Simulation summary

We ran PBEsol on HSE06 geometries on the As_Ga-V_Ga associate in ZB GaAs (charge 0, spin 1/2, about C1 symmetry, nucleus: As with 4 As at 2.48 Å, part of the defect, 4.67 Å from the atom with the most spin) (remark: probably depends on the cell's size; rough, as it's sensitive to the k-mesh; the isotropic part lacks core polarization; in a test radical the isotropic part was over 25% off the all-electron value) and found that its ⁷⁵As isotropic hyperfine coupling constant a_iso is -3.73 MHz and its axial hyperfine interaction parameter b for ⁷⁵As (where A∥ = a + 2b) is -0.03 MHz.